Simulation summary

r2SCAN with HSE06 band edges predicts that a B interstitial defect in bromellite (beryllium monoxide) (growth conditions chosen to minimise the dopant's formation energy, B chemical potential 0 eV referenced to the element) (remark: a lower state may be missing; not checked against measurements) has a defect formation energy at the valence band maximum (q = +2) of -1.01 eV, a defect formation energy at the valence band maximum (q = +1) of 3.52 eV, a defect formation energy at the valence band maximum (q = 0) of 8.99 eV, a defect formation energy at the valence band maximum (q = -1) of 15.84 eV, a defect formation energy at the valence band maximum (q = -2) of 23.39 eV and a formation energy with the Fermi level at midgap of 8.30 eV.

RPBE//r2SCAN+rVV10 gives the reaction O-H* + Hf(NMe2)4 → O-Hf(NMe2)3* + HNMe2 (first ligand exchange) on hydroxylated β-Ga2O3(010), with 5.8 terminal OH and 5.8 bridging OH per nm² (1.37 nm² cell) (remark: not checked against measurements) an E_rxn at the most stable site found (separated products vs. separated reactants) of 0.13 eV.

PBEsol on HSE06 geometries predicts that a pair made of substitutional Zn and a F interstitial defect in c-elemental silicon (charge 0, spin 1/2, about Cs symmetry, nucleus: Si with 3 Si at 2.32 to 2.34 Å and 1 Zn at 2.51 Å, with the most spin) has an atomic spin population (Voronoi partitioning) of 0.198 electrons.

r²SCAN gives nickel monosilicide in Pnma, No. 62 (isostructural with MnP, axes chosen so that b < a < c, one-dimensional strain normal to (100), lateral dimensions held constant) (remark: not checked against measurements; not well converged with the k-mesh, so an early peak may not be real) a σ_ideal (uniaxial strain, first true-stress peak) of 28.9 GPa, a nominal tensile strain at the stress maximum of 21 % and a theoretical strength as a fraction of the constrained modulus of 0.093.

transition-state theory on optB88-vdW//r2SCAN+rVV10 gives the reaction Hf(NMe2)4 → C8H23HfN4* + H* (by C-H scission; Hf(NMe2)4 = tetrakis(dimethylamido)hafnium) at a full inhibitor layer of 3-hexyne (bound by hexyne → C6H9* + ½ H2; 3.4 per nm²), less one molecule per cell, on bare W(110) (1.48 nm² cell, gas at 10 Pa) (remark: not checked against measurements; assumes that the H is carried off; with estimated vibrations) a log₁₀ of the net reaction rate per surface site (s⁻¹) at 150 °C, side reactions ignored of -3.7, a log₁₀ of the net reaction rate per surface site (s⁻¹) at 250 °C, side reactions ignored of -4.3 and a log₁₀ of the net reaction rate per surface site (s⁻¹) at 350 °C, side reactions ignored of -4.7.

rev-vdW-DF2 gives the reaction Ir(MeCp)(chd)(g) + 6 N2H4(g) → Ir(s) + 12 HCN(g) + 27/2 H2(g) (chd: 1,3-cyclohexadiene) (remark: this method missed its lab check, putting depositions too far uphill) a ΔEel for the reaction of 13.57 eV, a free energy change of the reaction at 200 °C, 1 bar of each gas of -2.69 eV, a free energy change of the reaction at 300 °C, 1 bar of each gas of -5.30 eV and a free energy change of the reaction at 400 °C, 1 bar of each gas of -7.96 eV.

r²SCAN gives an O atom (bonded to 4 Ga; to 3 Ga without the defect; 3.43 Å from the defect) at an O vacancy (charge +2; the missing O was bonded to 2 Ga and 1 Zn; nearest metals Zn at 2.2 Å, Ga at 2.3 Å, Ga at 2.6 Å, Zn at 3.3 Å and Zn at 3.5 Å) in a-InGaZnO (In:Ga:Zn = 1:2:1) (remark: such values missed their lab check; a learned potential made the glass) a ¹⁷O QCC (C_Q) of 3.91 MHz and an EFG tensor asymmetry of 0.36.

r2SCAN molecular dynamics gives the carbon recoil atom in carborundum in F4̄3m, No. 216 (22.6 eV transferred to an atom coordinated to 4 Si, single event, 184 atoms per cell, 0 K, initial momentum along [1 0.08 0.09], 55° off the direction to a bonded atom, C lying 4.3 Å downrange at a lateral offset of 0.5 Å) a displacement of the primary knock-on atom from its lattice site at 24.09 fs of 2.75 Å, a displacement of the primary knock-on atom from its lattice site at 35.84 fs of 3.17 Å, a displacement of the primary knock-on atom from its lattice site at 53.47 fs of 3.47 Å, a displacement of the primary knock-on atom from its lattice site at 81.38 fs of 4.44 Å, a displacement of the primary knock-on atom from its lattice site at 120.21 fs of 4.29 Å and a displacement of the primary knock-on atom from its lattice site at 181.32 fs of 4.14 Å.